{"compound": "V_O with 2 added F near the m-HfO2(001)/a-SiO2 interface", "system": "defect depth 2.5 Å from interface 1, host m-HfO2", "method": "TASK", "remark": "one site in one model; shallow levels aren't counted", "most stable charge state for EF at the valence band maximum of monoclinic HfO2 [e]": 2, "lowest-formation-energy charge state for EF at the conduction band edge of m-HfO2 [e]": 0.00}